Computed values

orthorhombic titanium orthosilicate [#65] by rigid-ion Morse (force field) → bulk modulus K 268 GPa
monoclinic InGa2BAs4 [#6] by MACE-MPA-0 (machine-learned potential) → bulk modulus K 66 GPa
orthorhombic Al5As3Se3 [#25] by SevenNet-l3i5 (machine-learned potential) → bulk modulus K 43 GPa
monoclinic YAgSe2 [#12] by PBEsol → bulk modulus K 47 GPa
trigonal MgPb2SSe2 [#156] by PET-OMat-S (machine-learned potential) → bulk modulus K 50 GPa
trigonal ordered Zr0.25Ti0.75Sb0.5P0.5 [#156] by PET-OMat-S (machine-learned potential) → bulk modulus K 113 GPa
rhombohedral ordered Ga0.4Al0.6N [#160] by PET-OMat-S+D3(BJ) (machine-learned potential) → bulk modulus K 190 GPa
CsFeF6 [R-3m] by MACE-MPA-0 (machine-learned potential) (remark: doubtful: it relaxed to a cell whose proportions differ from the given one's by over 8%) → bulk modulus K 18 GPa
orthorhombic Ti4AuAg [#65] by HSE06 → bulk modulus K 138 GPa
MgPt2Ga [I4/mmm] by PET-OMat-S (machine-learned potential) → bulk modulus K 149 GPa
orthorhombic Y2BiSbO8 [#65] by PBEsol → bulk modulus K 155 GPa
rhombohedral CaB2GeO6 [#148] by B3LYP → bulk modulus K 134 GPa
tetragonal Ni2PtMn [#123] by MACE-MPA-0 (machine-learned potential) → bulk modulus K 202 GPa
tetragonal Na3TaSe4 [#121] by SevenNet-0 (machine-learned potential) → bulk modulus K 15 GPa
PbSnSSe [Pmm2] by LDA → bulk modulus K 52 GPa
tetragonal MgLaAgSi2 [#119] by PBEsol → bulk modulus K 85 GPa